We ran DFT (r2SCAN) on W2Co3CuNi2 (C2) and found that its mean distance from Ni to its 14 nearest neighbours is 2.649 Å and its mean distance from Cu to its 14 nearest neighbours is 2.651 Å.